Calculated properties

When MgScTi [P4/nmm] is calculated with r²SCAN+rVV10, the electronic density of states near the Fermi level (within about 0.2 eV) is 1.118 states/eV per atom.

We ran rMS-RPBEl on NiCuTe [F-43m, No. 216] (-3% biaxial strain in (001), no Poisson relaxation) and found that its electronic density of states near the Fermi level (within about 0.2 eV) is 0.452 states/eV per atom, its Fermi-surface average of vF is 6.686 10⁵ m/s, its total energy per atom referenced to zero strain is 25.97 meV per atom and its average of the two in-plane principal stresses (tension taken as positive) is -8.489 GPa.

When Cu6InSn [P-6m2] (on the lattice of Ni6InSn) is calculated with GAM, the electronic density of states near the Fermi level (within about 0.2 eV) is 0.282 states/eV per atom.

We ran DFT-PBEsol on TaNbAg3 [Cmcm, No. 63] (remark: doubtful) and found that its electronic density of states near the Fermi level (within about 0.2 eV) is 0.844 states/eV per atom.

We ran r²SCAN+SOC on MgIr4Zn2Ga [P4/mmm, No. 123] and found that its electronic density of states near the Fermi level (within about 0.2 eV) is 0.527 states/eV per atom.

When V2AlO [P63/mmc, No. 194] is calculated with HSE12, the electronic density of states near the Fermi level (within about 0.2 eV) is 0.380 states/eV per atom.

When MgGaAl [Imma, No. 74] is calculated with r²SCAN+SOC, the electronic density of states near the Fermi level (within about 0.2 eV) is 0.338 states/eV per atom.

When CrB-type NbB is calculated with DFT-PBEsol, the electronic density of states near the Fermi level (within about 0.2 eV) is 0.240 states/eV per atom, the Fermi-surface average of vF is 5.951 10⁵ m/s, the Drude plasma energy ħω_p averaged over directions is 4.917 eV and the direction-averaged ρλ is 13.70 10⁻¹⁶ Ω m².

We ran revTPSS on W3Al2Si4 [C2, No. 5] and found that its electronic density of states near the Fermi level (within about 0.2 eV) is 0.411 states/eV per atom.

When CaCu2Ga3 [P6/mmm, No. 191] is calculated with PBEsol+D3(BJ), the electronic density of states near the Fermi level (within about 0.2 eV) is 0.262 states/eV per atom.

We ran DFT-PBEsol on PtAu [R-3m, No. 166] and found that its electronic density of states near the Fermi level (within about 0.2 eV) is 0.604 states/eV per atom, its Fermi-surface average of vF is 6.330 10⁵ m/s, its Drude plasma energy ħω_p averaged over directions is 6.800 eV, its intraband plasma frequency ωp (E ∥ ab) is 7.128 eV, its ωp ∥ c is 6.093 eV and its direction-averaged ρλ is 8.412 10⁻¹⁶ Ω m².

When MoSiB4 [Immm] is calculated with DFT (LDA), the electronic density of states near the Fermi level (within about 0.2 eV) is 0.253 states/eV per atom.